Computed values

Within r2SCAN meta-GGA, Sc6As2TeS3 (space group C2/m) is found to have an ε1 at 633 nm of 3.3 and an imaginary relative permittivity (2nk) at 633 nm of 6.3.
Cs2PbHg2Te4 (space group C2/m) was studied in r2SCAN+rVV10 shifted to the HSE06 gap, where its RI (long-wavelength limit) equals 2.90, its clamped-ion dielectric permittivity ε(∞) equals 8.41, its real part of the complex refractive index at 589 nm equals 3.54, its Δn (long-wavelength limit) equals 0.276, its birefringence value (Δn) at λ = 589 nm equals 0.566 and its direct optical absorption onset E_onset at 1 μm⁻¹ equals 1.48 eV.
Within r2SCAN+rVV10, C2H6ONCl (space group P2_1/m) is found to have a stiffness matrix element C44 of 6.8 GPa, a stiffness matrix element C55 of 6.3 GPa, a stiffness matrix element C66 of 2.1 GPa, a stiffness matrix element C15 of 8.1 GPa, a stiffness matrix element C25 of 1.0 GPa and a stiffness matrix element C35 of 5.2 GPa.
NaCeCu2F8 (space group I422) was studied in r2SCAN+U, where its magnetic moment equals 0.00 Bohr magnetons per atom.
Na3SiS3 (space group P2_1/c) was studied in r2SCAN meta-GGA, where its ΔHf equals -1.24 eV per atom.
Within r2SCAN meta-GGA, HfTaV2Ge2 (space group P4mm) is found to have a principal component of the electric field gradient at the hafnium site of -9.38 ×10²¹ V/m², a (Vxx − Vyy)/Vzz at the Hf site of 0.00, an unsigned quadrupole coupling constant (QCC) of Hf of 764 MHz, a maximum hafnium nuclear quadrupole resonance (NQR) frequency of 164 MHz, a principal component of the electric field gradient at the tantalum site of -15.6 ×10²¹ V/m² and a (Vxx − Vyy)/Vzz at the Ta site of 0.00.
AgCrTeF2 (space group P4/mmm) was studied in r2SCAN meta-GGA, where its N(EF) including spin-orbit coupling equals 0.16 per eV per atom.
Within r2SCAN+rVV10, Cs2LiAcCl6 (space group Fm-3m) is found to have a distance to the convex hull of 44 meV per atom, an E_coh of 4.01 eV per atom, a ρ of 3.79 g/cc and a ΔEf with SOC of -2.523 eV per atom.
Within r2SCAN meta-GGA, Ag3RuF7 (space group Cm) is found to have a valence-band separation Ev1 − Ev2 of 0.00 eV.
Within r2SCAN meta-GGA, K2MgSnO4 (space group I-4) is found to have a ΔHf of -2.03 eV per atom.
Within r2SCAN meta-GGA, Ba2La2Ge4O13 (space group C2/c) is found to have an average QTAIM charge of Ba of 1.66 e, an average QTAIM charge of La of 2.23 e, an average QTAIM charge of Ge of 2.42 e and an average QTAIM charge of O of -1.34 e.
Within HSE06 hybrid DFT, NpF5 (space group I4/m) is found to have a calculated band gap of 3.76 eV.